First-principles data

When the reaction Ru(tmm)* → Ru* + tmm* on Al/Ru-terminated RuAl(110) (tmm: trimethylenemethane) is calculated with rev-vdW-DF2, the dTS(Ru-C), breaking bond is 2.64 Å, the imaginary frequency of the transition state (magnitude, rigid slab) is 162 cm⁻¹, the net Bader charge of the adsorbate at the transition state is -1.05 e and the ΔE_ZPE‡ for the forward reaction is 0.00 eV.